Simulation summary

dipolar dissociation (DD) channel e⁻ + SnFBr3 → Br⁻ + [SnFBr2]⁺ + e⁻ (gas phase)
functional: r2SCAN-D4//ωB97X-D3(BJ)
remark: not checked against measurements
thermochemical threshold energy at 0 K: 8.39 eV

NCO⁻ formation from AlCl2(NCO) by gas-phase DEA with loss of neutral AlCl2
functional: ωB97M-V//ωB97X-D3(BJ)
remark: not checked against measurements
thermochemical threshold energy at 0 K: 1.72 eV

the gas-phase dissociative ionization e⁻ + Si3Cl8 → SiCl3SiClSiCl3 + Cl⁺ + 2 e⁻, parent molecule: octachlorotrisilane
functional: B2GP-PLYP-D3(BJ)//ωB97X-D3(BJ)
remark: not checked against measurements
thermochemical threshold energy at 0 K: 17.31 eV

gas-phase dissociative ionization e⁻ + InMe(NH2) → InMe + NH2⁺ + 2 e⁻
functional: PBE0-D3(BJ)//ωB97X-D3(BJ)
remark: not checked against measurements
thermochemical threshold energy at 0 K: 12.72 eV

gas-phase DEA reaction SiH2FCl + e⁻ → SiHFCl + H⁻
functional: CCSD(T)//ωB97X-D3(BJ)
remark: not checked against measurements
thermochemical threshold energy at 0 K: 3.30 eV

EI fragmentation RuH2(CO)3 + e⁻ → [CO]⁺ + RuH2(CO)2 + 2e⁻ (gas phase)
functional: r2SCAN-D4//ωB97X-D3(BJ)
remark: not checked against measurements
thermochemical threshold energy at 0 K: 15.62 eV

the gas-phase dissociative electron attachment e⁻ + CoClBr2 → CoClBr⁻ + Br
functional: r2SCAN-D4//ωB97X-D3(BJ)
remark: not checked against measurements
thermochemical threshold energy at 0 K: -0.50 eV

the gas-phase dissociative ionization e⁻ + HfEtCl → HfEt⁺ (rearranged) + Cl + 2 e⁻
functional: B2GP-PLYP-D3(BJ)//ωB97X-D3(BJ)
remark: not checked against measurements; the spin-orbit correction may lower a closed shell slightly too much
thermochemical threshold energy at 0 K: 11.56 eV

the gas-phase dissociative electron attachment e⁻ + TiCl3(NEtMe) → TiCl2(NEtMe) + Cl⁻
functional: PBE0-D3(BJ)//ωB97X-D3(BJ)
remark: not checked against measurements
thermochemical threshold energy at 0 K: 0.59 eV

gas-phase dissociative ionization e⁻ + tBuCHO → (CH3)3CCO⁺ + H + 2 e⁻, parent molecule: 2,2-dimethylpropanal
functional: r2SCAN-D4//ωB97X-D3(BJ)
thermochemical threshold energy at 0 K: 10.13 eV

gas-phase dissociative ionization e⁻ + PMe2(NCO) → PMe(NCO)⁺ + CH3 + 2 e⁻
functional: ωB97M-V//ωB97X-D3(BJ)
remark: not checked against measurements
thermochemical threshold energy at 0 K: 10.79 eV

dipolar dissociation (DD) channel e⁻ + TiFCl3 → F⁻ + [TiCl3]⁺ + e⁻ (gas phase)
functional: CCSD(T)//ωB97X-D3(BJ)
remark: not checked against measurements; some of this molecule's thresholds have a large triples correction
thermochemical threshold energy at 0 K: 11.10 eV

dipolar dissociation (DD) channel e + TiH2F2 → F⁻ + [TiH2F]⁺ + e (gas phase, rearranged cation)
functional: ωB97M-V//ωB97X-D3(BJ)
remark: not checked against measurements; unsure, as CCSD(T) disagrees
thermochemical threshold energy at 0 K: 10.14 eV

dissociative ionization of gas-phase NiPr2 by electron impact to give (CH3)2CHNC(CH3)2⁺ + H + 2e⁻, parent molecule: diisopropylaminyl radical
functional: B2GP-PLYP-D3(BJ)//ωB97X-D3(BJ)
remark: not checked against measurements
thermochemical threshold energy at 0 K: 9.23 eV

the gas-phase ion-pair formation e⁻ + GeH3(SiH3) → GeH3⁻ + SiH3⁺ + e⁻
functional: ωB97M-V//ωB97X-D3(BJ)
remark: not checked against measurements
thermochemical threshold energy at 0 K: 9.45 eV

neutral loss of CO on electron ionization of gaseous CoBr(CO) (products: CoBr⁺ + CO + 2 e⁻)
functional: ωB97M-V//ωB97X-D3(BJ)
remark: not checked against measurements
thermochemical threshold energy at 0 K: 10.17 eV

gas-phase ion-pair formation e⁻ + InH3(NMe3) → InH3⁻ + NMe3⁺ + e⁻
functional: r2SCAN-D4//ωB97X-D3(BJ)
remark: not checked against measurements
thermochemical threshold energy at 0 K: 7.73 eV

the gas-phase dissociative ionization e⁻ + AuH → Au + H⁺ + 2 e⁻
functional: ωB97M-V//ωB97X-D3(BJ)
remark: not checked against measurements
thermochemical threshold energy at 0 K: 16.40 eV

the gas-phase dissociative ionization e⁻ + SnH(NMe2)2 → SnH(NMe2)⁺ + NMe2 + 2 e⁻
functional: ωB97M-V//ωB97X-D3(BJ)
remark: not checked against measurements
thermochemical threshold energy at 0 K: 8.69 eV

the gas-phase ion-pair formation e⁻ + Y(EtCp)2 → Y(EtCp)⁺ (rearranged) + EtCp⁻ + e⁻
functional: B2GP-PLYP-D3(BJ)//ωB97X-D3(BJ)
remark: not checked against measurements
thermochemical threshold energy at 0 K: 7.78 eV

gas-phase DEA reaction HCHO + e⁻ → HCO + H⁻
functional: ωB97M-V//ωB97X-D3(BJ)
remark: not checked against measurements
thermochemical threshold energy at 0 K: 2.95 eV

the gas-phase dissociative ionization e⁻ + ReF3 → ReF2⁺ + F + 2 e⁻
functional: r2SCAN-D4//ωB97X-D3(BJ)
remark: not checked against measurements
thermochemical threshold energy at 0 K: 13.86 eV

dissociative ionization of gas-phase CuCl2 by electron impact to give CuCl⁺ + Cl + 2e⁻
functional: PBE0-D3(BJ)//ωB97X-D3(BJ)
remark: not checked against measurements; the double hybrid and the other functionals disagree
thermochemical threshold energy at 0 K: 12.70 eV

gas-phase dissociative electron attachment e⁻ + AsMe → As⁻ + CH3
functional: r2SCAN-D4//ωB97X-D3(BJ)
remark: not checked against measurements
thermochemical threshold energy at 0 K: 1.47 eV

gas-phase dissociative ionization e⁻ + ZrCl2(NMe2) → ZrCl(NMe2)⁺ + Cl + 2 e⁻
functional: CCSD(T)//ωB97X-D3(BJ)
remark: not checked against measurements
thermochemical threshold energy at 0 K: 11.64 eV

the gas-phase ion-pair formation e⁻ + TeCl(OiPr) → TeCl⁻ + OiPr⁺ (rearranged) + e⁻
functional: PBE0-D3(BJ)//ωB97X-D3(BJ)
remark: not checked against measurements
thermochemical threshold energy at 0 K: 5.58 eV

neutral F loss channel in DEA to gaseous HfF4(AsH3) leaving HfF3(AsH3)⁻ as a loosely bound complex
functional: ωB97M-V//ωB97X-D3(BJ)
remark: not checked against measurements
thermochemical threshold energy at 0 K: 5.86 eV

gas-phase dissociative electron attachment e⁻ + GeMe3(CH2Ph) → GeMe2(CH2Ph) + CH3⁻
functional: r2SCAN-D4//ωB97X-D3(BJ)
remark: not checked against measurements
thermochemical threshold energy at 0 K: 3.26 eV

the gas-phase dissociative ionization e⁻ + MoCl(CO)4 → MoCl(CO)3⁺ + CO + 2 e⁻
functional: r2SCAN-D4//ωB97X-D3(BJ)
remark: not checked against measurements
thermochemical threshold energy at 0 K: 9.69 eV

gas-phase dissociative ionization e⁻ + CuCl(thf) → CuCl⁺ + THF + 2 e⁻, thf: tetrahydrofuran
functional: PBE0-D3(BJ)//ωB97X-D3(BJ)
remark: not checked against measurements
thermochemical threshold energy at 0 K: 11.35 eV

dissociative (e,2e) ionization of gas-phase As(CF3) to As⁺ and neutral CF3
functional: CCSD(T)//ωB97X-D3(BJ)
remark: not checked against measurements; an atom's spin-orbit lowering may be too small
thermochemical threshold energy at 0 K: 12.03 eV

gas-phase ion-pair formation e⁻ + HfF4(NHMe2) → HfF4⁻ + HNMe2⁺ + e⁻
functional: PBE0-D3(BJ)//ωB97X-D3(BJ)
remark: not checked against measurements
thermochemical threshold energy at 0 K: 8.77 eV